Calculated properties

DFT (r2SCAN) run on Rh2MoO6 [P42/mnm] finished: ω_max(Γ) without LO-TO splitting = 769 cm^-1